Calculated properties

Compound, Case, Theory, Remark, Lower limit of log10 of the uptake rate on Cu(111) over that on Al2O3 (150 °C), Upper limit of log10 of the uptake rate on Cu(111) over that on Al2O3 (150 °C)
clean (111) surface of copper in comparison with amorphous Al2O3 bearing 7.2 OH per square nanometer, "initial uptake of HfCl4 after the inhibitor butylphosphonic acid (100 Pa; a full layer wherever it stays), P_prec = 10 Pa", transition-state theory on r2SCAN+rVV10 (no better than guessing on published processes), "this method missed its lab check on sticking probabilities; first steps on ideal surfaces, not a film's selectivity; one patch of a glass that a learned potential made; the limits are for a further step that takes 1 s or no time; the slab has a lower form; this approach missed its lab check on selectivity; uptake on Cu(111) is rough", -5.7, 68.7